First-principles data

Pb₃Mg₃S₂Se₄ (Cm); r2SCAN; hole mass (harmonic mean over directions): 0.732 m_e